Simulation summary

wurtzite Ga$_{0.75}$Sc$_{0.25}$N containing 4.17 at.% yttrium relative to total cations (stress-free, one quasi-random Ga34Sc12Y2N48 cell, single domain) was studied in HSE (remark: not checked against measurements), where its stiffness matrix element C11 equals 292 GPa, its stiffness matrix element C12 equals 138 GPa, its stiffness matrix element C13 equals 118 GPa, its stiffness matrix element C33 equals 249 GPa and its stiffness matrix element C44 equals 81 GPa.
Within PBEsol + dilute-defect thermodynamics, Ni$_5$Al$_3$ in #65 (0.2 at.% excess Ni, with the a axis shorter than b) (remark: the same calculation in r2SCAN missed its lab check on diffusion in compounds; a lower form of the defect may exist) is found to have an E$_a$ = E$_f$ + E$_m$ for diffusion along [001] mediated by Ni antisite-vacancy pairs at 300 °C, effective value of 2.82 eV.
the gas-phase dissociative electron attachment e⁻ + BMe → B + CH3⁻ was studied in PBE0-D3(BJ)//ωB97X-D3(BJ) (remark: not checked against measurements), where its 0 K thermochemical limit for the reaction equals 3.99 eV.
Within RPBE//rev-vdW-DF2, the reaction cyclo[CCCHCHCH]* → cyclo[CCCCHCH]* + H* on Al-terminated RuAl(100) is found to have a forward activation barrier from the adsorbed reactant of 2.21 eV.
Within ωB97X-D3(BJ), the transition state for gas-phase addition of H$_2$O to OsO$_4$ to form OsO$_3$(OH)$_2$ (singlet path) is found to have a r(H–O) for the bond being broken of 1.32 Å, a H-O Mayer bond order (breaking bond) of 0.37, an Os···O separation in the nascent bond of 2.16 Å, a Mayer bond order of the incipient Os···O bond of 0.56, a H···O separation in the nascent bond of 1.13 Å and a Mayer bond order of the incipient H···O bond of 0.59.
a single Mo adatom on the W_0.75Sb_0.25 top layer of W(110) was studied in r2SCAN+rVV10 (remark: the added element's arrangement is assumed), where its shortest distance to an W atom at the transition state of the lowest-barrier hop equals 2.32 Å, its vertical distance above the clean surface's outermost atom at the saddle of the minimum-barrier hop equals 0.72 Å, its Bader charge at the saddle point for the most favorable hop equals 0.09 e and its magnitude of the adatom's Hirshfeld spin moment at the transition state of the lowest-barrier hop equals 0.85 μB.
HI* on Co/Si-terminated CoSi(100) was studied in r2SCAN+rVV10//rev-vdW-DF2 (remark: the same calculation in rev-vdW-DF2 missed its lab check; the slab's lower magnetic state isn't used), where its energy of adsorption (negative = exothermic) equals -0.86 eV.
Within ωB97M-V/C-PCM//B3LYP-D4, the wet-chemical oxidation of the silicon–germanium bond in SiF$_3$–GeH$_3$ (SiGe cluster model) by aqueous peracetic acid (3 further explicit waters, etchant at 1 mol/L, multistep oxidation) (remark: this method missed its lab check) is found to have a ΔG(separated reactants → reactant complex) at 25 °C of 30.6 kJ/mol, a free energy of TS1 (Si–O formation with H transfer) relative to the isolated reactants at 25 °C of 42.3 kJ/mol, a G(adduct intermediate) − G(separated reactants) at 25 °C of 39.6 kJ/mol, a ΔG(isolated reactants → TS2) at 25 °C (Ge-O formation, Si-Ge and O-O cleavage and H transfer in TS2) of 61.5 kJ/mol and a ΔG(separated reactants → product complex) at 25 °C of -450.1 kJ/mol.
Cl on As's site in zinc-blende GaAs in F-43m (neutral, Cl relaxed off the site, 1e20 defects/cm³) was studied in HSE06 (partly with r2SCAN force constants) + T-matrix and Boltzmann transport (remark: the same calculation in r2SCAN missed its lab check; rough, as an atom is too loosely held to be harmonic), where its mode-averaged phonon scattering rate at 0.5 THz due solely to defect-induced mass disorder equals 0.0033 ns⁻¹, its mode-averaged phonon scattering rate at 1 THz due solely to defect-induced mass disorder equals 0.057 ns⁻¹, its mode-averaged phonon scattering rate at 1.5 THz due solely to defect-induced mass disorder equals 0.35 ns⁻¹, its mode-averaged phonon scattering rate at 2 THz due solely to defect-induced mass disorder equals 2.0 ns⁻¹, its mode-averaged phonon scattering rate at 3 THz due solely to defect-induced mass disorder equals 8.7 ns⁻¹ and its mode-averaged phonon scattering rate at 4 THz due solely to defect-induced mass disorder equals 2.6 ns⁻¹.
Within r2SCAN-D4/SMD//B3LYP-D4 with 12 explicit outer waters, the aqueous equilibrium [Au(H2O)2]⁺ + SO4²⁻ ⇌ [Au(SO4)(H2O)]⁻ + H2O (ligand, in any protonation state: sulfate) (remark: the same calculation in ωB97M-V/SMD missed its lab check; the method's mean absolute error on like measurements is 1.9 log units) is found to have a binding constant expressed as log10 K at 25 °C of 3.4.
Within r2SCAN+rVV10, a free-standing (001) film of 8 cation layers cut from monoclinic (P21/c) ZrO2 (bare) (remark: not checked against measurements) is found to have an average bond length d$_{avg}$ in cation layer 1 from the surface (mean of both sides of the slab) of 2.068 Å, an average bond length d$_{avg}$ in cation layer 2 from the surface (mean of both sides of the slab) of 2.131 Å, an average bond length d$_{avg}$ in cation layer 3 from the surface (mean of both sides of the slab) of 2.139 Å and an average bond length d$_{avg}$ in cation layer 4 from the surface (mean of both sides of the slab) of 2.141 Å.
a free-standing (110) film of 6 cation layers cut from tetragonal (P42/nmc) HfO2 (indexed on a 3.6 × 3.6 × 5.2 Å cell, at +1.5% biaxial strain, bare, held to its symmetry) was studied in r2SCAN+rVV10 (remark: not checked against measurements), where its bulk stress σ$_{xx}$ at the same strain (x along the 5.12 Å in-plane cell edge, tension positive) equals 7.65 GPa, its bulk in-plane stress normal to the 5.12 Å cell axis at the film's strain (negative if compressive) equals 5.21 GPa and its bulk shear stress magnitude τ at the same strain (in-plane, along the 5.12 Å cell edge) equals 0.00 GPa.
Within r2SCAN+rVV10, Ba+W co-substituted ZrO$_2$ with the tetragonal P42/nmc structure (cation-site fractions: 6.25% Ba, 6.25% W) (stress-free, one quasi-random Zr28Ba2W2O64 cell) (remark: not checked against measurements; the tetragonal cell is distorted, and is tetragonal only on average) is found to have a B$_H$ of 180 GPa and a shear modulus (Voigt–Reuss–Hill average) of 45 GPa.
Within PBEsol ΔSCF on r2SCAN+rVV10 geometries, an O atom (bonded to C, and to Al of the surface) of intact adsorbed HCOOH on amorphous Al$_2$O$_3$ surface at a coverage of 7.2 OH per nm² (coverage 0.90 per nm²) (remark: not checked against measurements; one small patch, and a learned potential made the glass; the surface is metastable, as it has a lower form; at best metastable, as a reacted form is lower) is found to have an O 1s core-level shift (CLS) from the line of O bound to C in gas-phase HCOOH of -0.11 eV.
Within HISS, H_i defect in amorphous In-W oxide, cation ratio In:W = 14:1 (156-atom sample no. 1) (remark: a learned potential made the glass; the activation energy is too high, to judge by measurements) is found to have a long-range migration barrier from the lowest-energy site, charge state +1 of 1.62 eV.
Within r2SCAN-D4//ωB97X-D3(BJ), the gas-phase dissociative electron attachment e⁻ + SiH3(NHtBu) → SiH2(NHtBu) + H⁻ (remark: not checked against measurements) is found to have a 0 K thermochemical limit for the reaction of 2.93 eV.
Within CCSD(T)//ωB97X-D3(BJ), the gas-phase ion-pair formation e⁻ + AlH3(NMe3) → AlH2(NMe3)⁺ + H⁻ + e⁻ (remark: not checked against measurements) is found to have a 0 K thermochemical limit for the reaction of 8.27 eV.
Within r2SCAN-D4//ωB97X-D3(BJ), gaseous V(OH) (name: hydroxovanadium) (remark: not checked against measurements) is found to have an ionisation energy (vertical) of 7.10 eV, an AIE of 6.95 eV, an EA_vert of 0.49 eV, an electron affinity (adiabatic) of 0.51 eV and a vertical detachment energy of the anion of 0.54 eV.
Within RPBE//rev-vdW-DF2, the step Rh(CH$_2$CHCH$_2$)$_3$* + H* → Rh(CH$_2$CHCH$_2$)$_2$* + CH$_3$CHCH$_2$* on Rh(111) with a preadsorbed H coverage of 5.1 nm⁻² (1.57 nm² cell) (remark: a lower path, on which other bonds change too, may exist; only an estimate, as no saddle converged) is found to have a ΔE‡ from the separately adsorbed reactants of 0.44 eV.
Within r²SCAN, Zr in fcc Cu at the Σ = 11 symmetric tilt boundary, GB plane (113), rotation axis [1$\bar{1}$0] (most stable site, one solute atom per 0.85 nm²) is found to have a shortest Zr-Cu distance from the solute of 2.62 Å, a Bader partial charge of the Zr impurity atom of 1.55 e and a zirconium solute atomic volume from Voronoi analysis of 13.7 Å³.
An isolated [010] wire in vacuum, 1.03 nm in diameter, of PtSi in #62 (20 atoms per repeat, as Pt10Si10) was studied in PBEsol + non-self-consistent spin-orbit coupling on rescaled r2SCAN geometries, where its Fermi-level DOS per atom equals 0.409 states/(eV atom).
Within ωB97M-V/SMD//B3LYP-D4, the aqueous cleavage of the Si-O bond of Si(OSiH3)2(OH)-OSiH3 (a cluster model of SiO2) by HF with HCl (3 further explicit waters, etchant at 1 mol/L, its parts already together, associative path) (remark: this method missed its lab check) is found to have an electronic energy of the entrance-channel complex relative to the separated-reactant asymptote of -48.3 kJ/mol, a ΔE$_{el}$(separated reactants → TS1, Si–F formation + 3 H transfers) of -8.6 kJ/mol, an electronic energy of intermediate 1 (adduct) referenced to the infinitely separated reactants of -53.4 kJ/mol, an E$_{el}$(TS2, H transfer) − E$_{el}$(separated reactants) of -25.0 kJ/mol, an electronic energy of the adduct intermediate IM2 with respect to the separated reactants of -26.6 kJ/mol and a relative electronic energy of intermediate 3 (adduct, separated reactants as zero) of -41.9 kJ/mol.
Within HSE06 (relaxed in HSE06), interstitial H in amorphous In-Ga oxide (In:Ga = 1:1) (180-atom sample no. 2) (remark: a learned potential made the glass; the activation energy is too high, to judge by measurements; the highest saddle's energy is only estimated) is found to have a long-range migration barrier from the lowest-energy site, charge state +1 of 1.37 eV.
The reaction SiMe3(NMe2) → SiMe3* + NMe2* (with further changes of bonds; SiMe3(NMe2) = (dimethylamino)trimethylsilane) on Cu$_2$O(100) with a bridging OH density of 5.6 nm⁻², as a model of the native oxide on Cu (1.43 nm² cell, gas at 10 Pa) was studied in transition-state theory on optB88-vdW//r2SCAN+rVV10 (remark: r2SCAN+rVV10 missed its lab check on sticking probabilities; other bonds change too; with estimated vibrations), where its log₁₀ of the net reaction rate per surface site (s⁻¹) at 150 °C, side reactions ignored equals -9.4, its log₁₀ of the net reaction rate per surface site (s⁻¹) at 250 °C, side reactions ignored equals -8.0, its log₁₀ of the net reaction rate per surface site (s⁻¹) at 350 °C, side reactions ignored equals -7.0 and its log₁₀ of the net reaction rate per surface site (s⁻¹) at 450 °C, side reactions ignored equals -6.3.